With r²SCAN, we obtain for Te₂MoO₉ [P3̄m1, no. 164] an electron band mass of 0.25 mₑ.
Calculations on the (010) surface of Pd2GeSi [P21/m] (3.5 Å film) with GGA-PBEsol yield a work function of 4.64 eV.
With r²SCAN, we obtain for the B27 TiSi (001) surface (d_slab = 7.4 Å) a surface energy σ of 2.59 J/m^2.
Calculations on ordered Cd₀.₂₅Hg₀.₇₅I₂ [Pmm2, no. 25] with PBE+D3(BJ) yield an electron band mass of 0.20 mₑ.
With DFT-LDA, we obtain for K₈Sn₃SiO₁₂ [Pm, no. 6] a V/N of 15.7 A^3/atom.
Calculations on the ordered Hf₀.₅Zr₀.₅O₂ (010) surface [Cmmm, no. 65] (d_slab = 3.5 Å) with WC (remark: doubtful: it includes the strain energy of another functional's geometry) yield a surface energy σ of 2.05 J/m^2.
Calculations on the TaMoCN (112̄0) surface [P3m1, no. 156] (d_slab = 4.4 Å) with revPBE yield a work function of 3.89 eV.
With BLYP, we obtain for a neutral germanium antisite on the silicon site (Ge_Si) in ordered Si₀.₅Ge₀.₂₅Sn₀.₂₅ [P4̄m2, no. 115] (32-atom host supercell, chemical potentials taken from the elemental phases) (remark: doubtful: it includes the strain energy of another functional's geometry) a ΔEf of -0.03 eV.
With DFT-LDA, we obtain for the r-TiAl₂ (001) surface (d_slab = 17.9 Å) a work function of 4.48 eV.
Calculations on an atomically thin sheet of TaSeTe [R3m, no. 160] (1-layer slab) with PBE+D3(BJ) yield a nearest-neighbor distance averaged over all atoms of 2.664 Å, a height difference Δz between the highest and lowest atoms of 3.511 Å and a unit-cell edge length a of 3.542 Å.
With DFT-LDA, we obtain for As substituting for Sn (next to 4 Au and 2 Cu) in Au2CuSn3 [Cmc21] (16.7% As) a unit-cell edge length a of 4.151 Å, a cell length c of 5.267 Å, a ⟨d⟩ from the doped site to its 6 NNs of 2.738 Å and a relative change in volume per atom of -1.964 %.
Calculations on hafnium at a substitutional site (Hf_Li) in bcc Li (substitution level 1/54) with PW91 yield a density of states within about 0.4 eV of the Fermi energy of 0.526 states/eV per atom.
Calculations on a gallium-for-indium substitution (Ga_In) (5-fold site) in In₂S₃ [P6₁, no. 169] (substitution level 1/12) with GGA-PBEsol yield a unit-cell edge length a of 6.858 Å, a cell length c of 18.61 Å, a ⟨d⟩ from the doped site to its 5 NNs of 2.440 Å and a relative change in volume per atom of -1.545 %.
Calculations on a (101̄0) thin film of AuAgSn₂ (approx. thickness 7 Å, Pb instead of the outermost Sn) with PBE+D3 yield a density of states within about 0.2 eV of the Fermi energy of 0.603 states/eV per atom.
Calculations on a cadmium-for-aluminum substitution (Cd_Al) (next to 4 Sb) in In₂Al₂PSb₃ [P3m1, no. 156] (dopant: Cd, 25%) with DFT-LDA yield a calculated gap between the highest occupied and lowest unoccupied levels of 0.000 eV.
Calculations on a neutral silicon vacancy defect (Vac_Si) (next to 3 Ge and 1 Si) in Si₃GeSn₂ [P3m1, no. 156] (calculated in a cell of 24 atoms) with GGA-PBEsol yield a density of states within about 0.4 eV of the Fermi energy of 0.212 states/eV per atom.